First-principles data

| Crystal | Space group | Case | Functional | Remark | WF [eV] | experimental value |
|---|---|---|---|---|---|---|
| Ag2In3 | P-3m1 | (0001) surface, 17.5 Å film | LDA | - | 4.48 | - |
| TlGaSeTe | - | Te-site As (As$_{Te}$) in a sheet, x_As = 25% | PBE | doubtful | 4.90 | - |
| Co | - | slab cut parallel to the (001) plane, thickness of about 12 Å, with substitution of the outermost Co by Cu | RPBE | - | 3.94 | - |
| TaMo$_4$ | - | slab cut parallel to the (0001) plane, ~14 Å slab cut parallel to {111} of the cubic parent structure, with W occupying the outermost Mo sites | r²SCAN | - | 4.15 | - |
| (100)-oriented C54 TiGe$_2$ surface | - | d$_{slab}$ = 5.0 Å | r²SCAN | - | 4.02 | - |
| (0001)-oriented hcp Cu surface | - | d$_{slab}$ = 14.9 Å | PBE | - | 4.83 | Cu (Fm-3m): work function = 4.6 eV (approximate value) |
| (100)-oriented CoCu surface | C2/m | d$_{slab}$ = 8.2 Å | PBE | - | 4.82 | - |
| Pd5Cu2 | C2/m | (100) surface, 10.9 Å film | LDA | - | 5.24 | - |
| (111)-oriented L12 Pd$_3$Au surface | Pm$\bar{3}$m | d$_{slab}$ = 6.8 Å | PBE | - | 5.38 | - |
| SrGe2 | P-3m1 | (11-20) surface, 8.2 Å film | HSE06 | doubtful: the k-mesh, or the interpolation on it, may be too coarse | 3.43 | - |
| (010)-oriented ordered NbAs$_{1.5}$P$_{0.5}$ surface | Cm | d$_{slab}$ = 10.0 Å | r²SCAN | - | 4.49 | - |
| NbMoS$_4$ | Cm | two-dimensional crystal, N = 2 layers | revPBE | - | 5.97 | - |